{"formula": "gaseous V(NHtBu)4", "xc": "PBE0-D3(BJ)", "V-N bond length (central atom to ligand) [Å]": 1.852, "intrinsic atomic orbital (IAO) charge of the central V atom [e]": 1.30, "net Bader charge on the V center [e]": 1.98}
{"formula": "low-density amorphous structure of InGaZnO4 at 5.53 grams per cubic centimetre", "case": "Zn atom (bonded to 3 O; to 4 O without the defect; 2.97 Å from the defect) at an O vacancy holding one H (charge -1; as H on metal; the missing O was bonded to 1 In, 1 Ga and 1 Zn; nearest metals Zn at 1.8 Å, In at 2.4 Å, Ga at 2.8 Å, In at 2.9 Å and Zn at 3.0 Å)", "xc": "r2SCAN", "remark": "such values missed their lab check; a learned potential made the glass; metals trap two of the electrons, and in HSE06 such forms are almost never as stable as charge +1; includes a lasting rearrangement of the glass", "C_Q(⁶⁷Zn) [MHz]": -10.6, "electric-field-gradient (EFG) asymmetry η": 0.56}
{"formula": "hydroxylated α-Al2O3(0001), with 15.3 bridging OH per nm²", "case": "C atom (in C7H9Ru; bonded to 3 C and Ru) of the adsorbed product of the step O-H* + Ru(EtCp)2 → O-Ru(EtCp)* + EtCpH, coverage 0.73 per nm²", "xc": "PBEsol ΔSCF on r2SCAN+rVV10 geometries", "remark": "its lab check passed, but had no case like this; the product may have lower forms", "BE(C 1s) relative to E_vac of the surface prior to adsorption (single-line experimental calibration) [eV]": 288.93}
{"formula": "alpha-quartz silica", "sg": "#154", "case": "Mg_{Si}-N_{O} pair, charge 0, spin 1/2, about C1 symmetry, nucleus: O with 2 Si at 1.60 to 1.62 Å, 2.76 Å from the atom with the most spin", "xc": "DD-PBE0 on HSE06 geometries", "isotropic ¹⁷O hyperfine constant A_iso [MHz]": -8.90, "¹⁷O dipolar hyperfine coupling T (A∥ = a_iso + 2T) [MHz]": -2.13, "C_Q(¹⁷O) [MHz]": -5.76, "atomic spin population (Voronoi partitioning) [electrons]": 0.012}
{"formula": "HfO2", "sg": "Pca21", "case": "Fe migration by the interstitial mechanism, path: the lowest for long-range travel along one line, charge 0", "xc": "r2SCAN", "remark": "the supercell may bias an open shell's anisotropy; not checked against measurements", "E_m(ΔV/V_0 = -1.5%, hydrostatic strain) [eV]": 1.638, "E_m(ΔV/V_0 = +1.5%, hydrostatic strain) [eV]": 1.557, "diffusion barrier at -2% equibiaxial strain in the (001) plane [eV]": 1.748, "diffusion barrier at +2% equibiaxial strain in the (001) plane [eV]": 1.470, "diffusion barrier under uniaxial [100] loading, strain -1% [eV]": 1.652, "diffusion barrier under uniaxial [100] loading, strain +1% [eV]": 1.541}
{"formula": "bare Ru(0001) surface", "case": "TiCl4 adsorbed on a full inhibitor layer of (dimethylamino)trimethylsilane (bound by SiMe3(NMe2) → SiC5H14N* + ½ H2; 1.9 per nm²), less one molecule per cell,, supercell area of 1.57 nm²", "xc": "transition-state theory on r2SCAN+rVV10", "remark": "not checked against measurements; with estimated vibrations", "activation energy of non-dissociative desorption at 250 °C (Arrhenius) [eV]": 3.64, "log10 of the frequency factor for molecular desorption in s⁻¹ at 250 °C": 17.5, "log10 of the molecular desorption rate constant in s⁻¹ at 150 °C": -25.8, "log10 of the molecular desorption rate constant in s⁻¹ at 250 °C": -17.5, "log10 of the molecular desorption rate constant in s⁻¹ at 350 °C": -11.9}
{"formula": "free-standing ZrO2 slab (parent phase: antipolar orthorhombic Pbca, orientation: (001), cation layers: 6)", "case": "hkl relative to a 10.1 Å × 5.3 Å × 5.1 Å cell, unpassivated", "xc": "LDA on r2SCAN+rVV10 geometries", "remark": "not checked against measurements", "surface energy per unit area (mean of both faces) [J/m²]": 1.9, "energy with respect to the bulk monoclinic (P21/c) phase [meV per cation]": 558.6, "ΔE_bulk of the parent phase relative to the m-phase (P21/c) [meV per cation]": 26.4, "unsigned vacuum potential jump ΔV_vac between opposite faces [eV]": 0.00}
{"formula": "Si(100)-(2×1):H,OH with one of each on every dimer and all OH along the same edge of the row", "case": "surface O atom (bonded to H and Si, and to Hf of the adsorbate; donating an H bond to O; level with the adsorbate-free surface's top heavy atom) beside intact adsorbed HfBr4, coverage = 0.85/nm2", "xc": "PBEsol ΔSCF on r2SCAN+rVV10 geometries", "remark": "its lab check passed, but had no case like this", "BE(O 1s) relative to E_vac of the surface prior to adsorption (single-line experimental calibration) [eV]": 537.14}
{"formula": "bare Ir(111) surface", "case": "reaction Ru(tmm)(CO)3 → Ru(tmm)(CO)2* + CO* (Ru(tmm)(CO)3 = tricarbonyl(trimethylenemethane)ruthenium), lateral cell area 1.02 nm², under 10 Pa of gas", "xc": "transition-state theory on optB88-vdW//r2SCAN+rVV10", "remark": "r2SCAN+rVV10 missed its lab check on sticking probabilities; the adsorbed molecule has a nearly broken bond", "base-10 logarithm of the unimolecular rate constant from the adsorbed state in s⁻¹ at 250 °C": 6.5}
{"formula": "reaction H2O* + O* → 2 OH* on IrAl(110)", "xc": "non-spin-polarized r2SCAN+rVV10//rev-vdW-DF2", "remark": "the same calculation in rev-vdW-DF2 missed its lab check; these minima needn't be the lowest", "E_TS − E_min, with min the local minimum just before the transition state [eV]": 0.095, "reverse activation energy relative to the adjacent product-side local minimum [eV]": 0.215}
{"formula": "the reaction CH3CH2C* → CH3CHC* + H* on Si-terminated ZrSi2(021) (axes c < a < b)", "xc": "harmonic transition-state theory on optB88-vdW//rev-vdW-DF2", "remark": "the same calculation in rev-vdW-DF2 missed its lab check on barriers", "log10(k_1/s⁻¹), forward step, T = 200 °C": 5.1, "log10(k_1/s⁻¹), forward step, T = 300 °C": 6.4, "log10(k_1/s⁻¹), forward step, T = 400 °C": 7.4, "log10 of the reverse rate constant in s⁻¹ at 300 °C, per site at unit coverages": 6.4}
{"formula": "the third intermediate in the aqueous cleavage of the Si-N bond of Si(OH)2F-NHSiH3 (a cluster model of silicon nitride) by OH⁻", "case": "3 further explicit waters, etchant at 1 mol/L, associative path; at this point: adduct", "xc": "B3LYP-D4/C-PCM", "Si–N(leaving group) distance [Å]": 2.082}
{"formula": "an isolated pair of neutral Ge and Sr atoms", "case": "lowest electronic state found, spin-unrestricted", "xc": "scalar-relativistic MP2", "remark": "unlike r2SCAN's", "net number of unpaired spins at a separation of 0.7 Å": 0.00}
{"formula": "F⁻ formation from gaseous BFI by electron-induced ion-pair dissociation, leaving BI⁺", "xc": "ωB97M-V//ωB97X-D3(BJ)", "remark": "not checked against measurements", "minimum energy thermochemically required for the reaction at 0 K [eV]": 11.56}
{"formula": "N_O in amorphous In-Ga-Zn-O (In:Ga:Zn = 5:1:3)", "case": "original local environment of the O site: 1 Ga at 1.92 Å, 1 Zn at 2.14 Å, 2 In at 2.26 and 2.28 Å", "xc": "DD-PBE0", "remark": "a learned potential made the glass; not checked against measurements, and a related check on crystals missed; one site in one model", "transition level (1-/1+) below E_c [eV]": 0.94, "transition level (1-/1+) above E_v [eV]": 1.91}
{"formula": "bare Cu(111) surface", "case": "one impact of a neutral 5 eV H atom, at normal incidence, aiming point 0.1 Å from the highest Cu atom, line of incidence 0.10 Å from surface Cu and 1.36 Å from Cu at a depth of 2.1 Å, substrate at 0 K", "xc": "r2SCAN molecular dynamics", "remark": "not checked against measurements; the total energy wasn't well conserved; one trajectory, not a mean; leaves out the loss to the electrons, which may be larger", "kinetic energy of the scattered H [eV]": 4.69, "E_f/E_i of the scattered H [%]": 93.8}
{"formula": "second transition state in the aqueous cleavage of the Hf-N bond of Hf(OH)3-NH2 (a cluster model of the oxidised surface of a nitride of Hf) by HCl", "case": "3 further explicit waters, etchant at 1 mol/L, its parts already together, a path on which the metal first binds the new group; at this point: Hf-N breaks and H transfer", "xc": "B3LYP-D4/C-PCM", "Hf–N(leaving group) distance [Å]": 3.179, "magnitude of the imaginary wavenumber [cm^-1]": 146}
{"formula": "gaseous CH2CHCHCHCCH", "case": "10 Pa partial pressure, N2 buffer gas at 100 Pa", "xc": "unimolecular rate theory on CCSD(T)//PBE0-D3(BJ)", "remark": "the same calculation in ωB97M-V missed its lab check on main-group rates; faster routes may be missing", "upper bound on the total one-step unimolecular decomposition rate constant, as log10(k/s⁻¹), at 100 °C": -39.9, "upper bound on the total one-step unimolecular decomposition rate constant, as log10(k/s⁻¹), at 200 °C": -27.9, "upper bound on the total one-step unimolecular decomposition rate constant, as log10(k/s⁻¹), at 300 °C": -20.0, "upper bound on the total one-step unimolecular decomposition rate constant, as log10(k/s⁻¹), at 400 °C": -14.4}
{"formula": "bare Co(0001)", "case": "ordered monolayer of the phosphonic acid C11H25O3P (R-PO(OH)2 → RPO3H* + ½ H2, R = undecyl), 3.17 molecules per nm², 1 per cell", "xc": "optB88-vdW on rev-vdW-DF2 geometries", "remark": "not checked against measurements; noisy by about 0.05 eV", "work function Φ of the uncoated substrate [eV]": 5.24}
{"formula": "bixbyite yttrium oxide", "case": "H_{i}, energetically preferred configuration in each charge state", "xc": "HSE06", "remark": "not checked against measurements", "(+1/-1) charge transition level above the VBM at -1.5% hydrostatic volume change [eV]": 3.497, "(+1/-1) charge transition level above the VBM at +1.5% hydrostatic volume change [eV]": 3.484, "charge transition level ε(+1/-1) relative to the VBM at -2% biaxial strain in the (001) plane, most favorable defect orientation [eV]": 3.523, "charge transition level ε(+1/-1) relative to the VBM at +2% biaxial strain in the (001) plane, most favorable defect orientation [eV]": 3.457, "defect level E(+1/-1) − E_v in the most stable orientation, uniaxially stressed along [110] to -1% strain [eV]": 3.497, "defect level E(+1/-1) − E_v in the most stable orientation, uniaxially stressed along [110] to +1% strain [eV]": 3.487}
{"formula": "amorphous In-Ga-Zn-O (In:Ga:Zn = 1:2:1)", "case": "Ga atom (bonded to 4 O; 3.31 Å from the defect) at interstitial H (charge -1; as H on metal; nearest metals Ga at 1.5 Å, Ga at 2.7 Å, In at 2.8 Å, Ga at 3.0 Å and Ga at 3.0 Å)", "xc": "r2SCAN", "remark": "such values missed their lab check; a learned potential made the glass; usually not the lowest form at this charge; includes a lasting rearrangement of the glass", "NQCC C_Q for Ga-71 [MHz]": 18.4, "electric-field-gradient (EFG) asymmetry η": 0.88}
{"formula": "TaN(10-11) surface reaction TaBr3* → TaBr2* + Br* (ε phase, N-terminated slab)", "xc": "harmonic transition-state theory on optB88-vdW//rev-vdW-DF2", "remark": "the same calculation in rev-vdW-DF2 missed its lab check on barriers", "log10(k_1/s⁻¹), forward step, T = 200 °C": 10.8, "log10(k_1/s⁻¹), forward step, T = 300 °C": 11.1, "log10(k_1/s⁻¹), forward step, T = 400 °C": 11.4, "log10 of the reverse rate constant in s⁻¹ at 300 °C, per site at unit coverages": 7.6}
{"formula": "O-vacancy complex with 2 N in place of 2 neighboring O, near the interface between amorphous Al2O3 and the amorphous InGaZnO4 beneath it", "case": "d_int = 2.4 Å (in a-InGaZnO4, from interface #1)", "xc": "HISS", "remark": "one site in one model; a metastable level in HSE06; a nearby site is lower; a lower state of another sort isn't counted; the defect moves or rebonds away from this site; includes a wider rearrangement of the stack; the same calculation in HSE06 missed its lab check", "trap energy E_T − E_V for the +1/0 transition, with respect to the a-InGaZnO4 valence band [eV]": 1.62}
{"formula": "o-phase Hf0.5Zr0.5O2(100) on an amorphous SiO2 layer", "case": "O atom (bonded to 2 Zr at 2.04 to 2.08 Å and 1 Hf at 2.15 Å; 1.9 Å into the orthorhombic Hf0.5Zr0.5O2 from the interface) in a stack", "xc": "r2SCAN ΔSCF on HSE06 geometries", "remark": "atoms' shifts narrowly missed their lab check; one small model of the interface; the alloy is an ordered stand-in", "O 1s XPS chemical shift referenced to the mean line in the interior of the orthorhombic Hf0.5Zr0.5O2 [eV]": -0.19}